{"formula": "CaAg2Zn", "sg": "Cmcm", "xc": "r²SCAN", "ρ × λ (worst axis) [×10⁻¹⁶ Ω m²]": 17.3}
{"formula": "BaMn2C2", "sg": "I4/mmm, no. 139", "xc": "r²SCAN", "ρ × λ (worst axis) [×10⁻¹⁶ Ω m²]": 50.1}
{"formula": "MgPt4", "sg": "Imma, no. 74", "xc": "r²SCAN", "ρ × λ (worst axis) [×10⁻¹⁶ Ω m²]": 17.8}
{"formula": "Sr3Rh6As5", "sg": "Pmmn, no. 59", "xc": "r²SCAN", "ρ × λ (worst axis) [×10⁻¹⁶ Ω m²]": 127}
{"formula": "Sr4ZnSi3", "sg": "Pmm2, no. 25", "xc": "r²SCAN", "ρ × λ (worst axis) [×10⁻¹⁶ Ω m²]": 813}
{"formula": "Np2AsN2", "sg": "P-3m1, no. 164", "xc": "r²SCAN", "ρ × λ (worst axis) [×10⁻¹⁶ Ω m²]": 40.9, "current spin polarization [%]": 100}
{"formula": "Mn2NiPt8", "sg": "C2/m", "xc": "r²SCAN", "ρ × λ (worst axis) [×10⁻¹⁶ Ω m²]": 22.8, "current spin polarization [%]": 8}
{"formula": "Pd6ZnAl", "sg": "Cmmm", "xc": "r²SCAN", "ρ × λ (worst axis) [×10⁻¹⁶ Ω m²]": 15.7}
{"formula": "RhZnAl4", "sg": "I41/amd, no. 141", "xc": "r²SCAN", "ρ × λ (worst axis) [×10⁻¹⁶ Ω m²]": 10.9}
{"formula": "BiSc3N2", "sg": "P63/mmc", "xc": "r²SCAN", "ρ × λ (worst axis) [×10⁻¹⁶ Ω m²]": 32.6}
{"formula": "Y4CoPd3", "sg": "P4/mmm, no. 123", "xc": "r²SCAN", "ρ × λ (worst axis) [×10⁻¹⁶ Ω m²]": 29.3}
{"formula": "La4GeAs2S", "sg": "P2/m, no. 10", "xc": "r²SCAN+rVV10", "ρ × λ (worst axis) [×10⁻¹⁶ Ω m²]": 126}
{"formula": "La3Cu4Ga4", "sg": "Immm, no. 71", "xc": "r²SCAN", "ρ × λ (worst axis) [×10⁻¹⁶ Ω m²]": 26.2}
{"formula": "BaSrMgAg", "sg": "Amm2, no. 38", "xc": "r²SCAN", "ρ × λ (worst axis) [×10⁻¹⁶ Ω m²]": 33.4, "current spin polarization [%]": -16}
{"formula": "AgIn12Sn6", "sg": "R-3, no. 148", "xc": "r²SCAN", "ρ × λ (worst axis) [×10⁻¹⁶ Ω m²]": 15.6}
{"formula": "Sr2CaGa", "sg": "P4/mmm, no. 123", "xc": "r²SCAN", "ρ × λ (worst axis) [×10⁻¹⁶ Ω m²]": 24.8}
{"formula": "CoPdO4", "sg": "P21/c, no. 14", "xc": "r²SCAN+U", "ρ × λ (worst axis) [×10⁻¹⁶ Ω m²]": 31.2, "current spin polarization [%]": -100}
{"formula": "NbFe3", "sg": "R-3m, no. 166", "xc": "r²SCAN", "ρ × λ (worst axis) [×10⁻¹⁶ Ω m²]": 22.9, "current spin polarization [%]": 10}
{"formula": "SbAs3", "sg": "R-3m, no. 166", "xc": "r²SCAN+rVV10", "ρ × λ (worst axis) [×10⁻¹⁶ Ω m²]": 68.8}
{"formula": "CaPtSi", "sg": "P21/c, no. 14", "xc": "r²SCAN", "ρ × λ (worst axis) [×10⁻¹⁶ Ω m²]": 62.1}
{"formula": "beta-DyAl3", "sg": "R-3m", "xc": "r²SCAN", "ρ × λ (worst axis) [×10⁻¹⁶ Ω m²]": 23.1}
{"formula": "Co3Si", "sg": "Pnma, no. 62", "xc": "r²SCAN", "ρ × λ (worst axis) [×10⁻¹⁶ Ω m²]": 36.5, "current spin polarization [%]": 17}
{"formula": "NdPtAl", "sg": "Pnma, no. 62", "xc": "r²SCAN", "ρ × λ (worst axis) [×10⁻¹⁶ Ω m²]": 25.4}
{"formula": "YTi2Sn", "sg": "Cmcm, no. 63", "xc": "r²SCAN", "ρ × λ (worst axis) [×10⁻¹⁶ Ω m²]": 52.9, "current spin polarization [%]": 17}
{"formula": "La4RhIn3", "sg": "P4/mmm, no. 123", "xc": "r²SCAN", "ρ × λ (worst axis) [×10⁻¹⁶ Ω m²]": 38.2, "current spin polarization [%]": -8}
{"formula": "LuIrH3", "sg": "Cmcm, no. 63", "xc": "r²SCAN", "ρ × λ (worst axis) [×10⁻¹⁶ Ω m²]": 862}
{"formula": "Nb2VRu3", "sg": "P4/mmm", "xc": "r²SCAN", "ρ × λ (worst axis) [×10⁻¹⁶ Ω m²]": 15.0}
{"formula": "Y3Ni2Pd", "sg": "P4/mmm", "xc": "r²SCAN", "ρ × λ (worst axis) [×10⁻¹⁶ Ω m²]": 9.97}
{"formula": "Ti4V4Mo3", "sg": "C2/m, no. 12", "xc": "r²SCAN", "ρ × λ (worst axis) [×10⁻¹⁶ Ω m²]": 31.8}
{"formula": "Mn2Pd8Ga", "sg": "Immm, no. 71", "xc": "r²SCAN", "ρ × λ (worst axis) [×10⁻¹⁶ Ω m²]": 17.8}
{"formula": "BaIrInSn", "sg": "R3m", "xc": "r²SCAN", "ρ × λ (worst axis) [×10⁻¹⁶ Ω m²]": 21.8}
{"formula": "KCdIn6", "sg": "P4/mmm, no. 123", "xc": "r²SCAN", "ρ × λ (worst axis) [×10⁻¹⁶ Ω m²]": 55.0}